According to r2SCAN meta-GGA, Ba2SrPt (space group No. 52) has a states at the Fermi level of 0.42 per eV per atom.

At the r2SCAN meta-GGA level, Ni2PtAl3 (space group No. 164) shows a mean interband ε2 from 800 to 2500 nm of 7.4.

According to r2SCAN+rVV10, C9H11BrN2O4 (space group P21) has an electron mass (along b) of 4.3 m_e and an electron mass (along a) of 5.6 m_e.

At the r2SCAN meta-GGA level, CaMgTaN3 (space group No. 11) shows a density of 6.70 g/cm³.

At the HSE06 hybrid DFT level, Ni2ScTaO6 (space group No. 146) shows a calculated least direct gap of 4.93 eV and a calculated band gap with spin-orbit coupling of 4.66 eV.

At the r2SCAN meta-GGA level, La4YN4 (space group No. 12) shows a bulk modulus of 79 GPa.

At the r2SCAN meta-GGA level, RbTcF5 (space group No. 15) shows an energy above hull of 33 meV/atom, a cohesive energy of 4.32 eV/atom and a density of 3.86 g/cm³.

According to r2SCAN meta-GGA, Y2HfPt2 (space group No. 127) has an interband ε2 (0.5 eV) of 52, an interband ε2 (0.75 eV) of 31, an interband ε2 (1 eV) of 34, an interband ε2 (1.25 eV) of 31, an interband ε2 (1.5 eV) of 22 and an interband ε2 (2 eV) of 21.